{"formula": "TiMoAl4", "sg": "Amm2, No. 38", "case": "with -1% equibiaxial strain parallel to (010) in the ordered crystal's frame", "xc": "DFT (PBE)", "density of states within about 0.4 eV of the Fermi level [states/eV per atom]": 0.618}
{"formula": "In2Ga2AsSb3", "sg": "R3m, No. 160", "case": "In-site Zn (ZnIn) (site 2 of 2), site fraction 1/8", "xc": "r2SCAN meta-GGA", "density of states within about 0.4 eV of the Fermi level [states/eV per atom]": 0.114}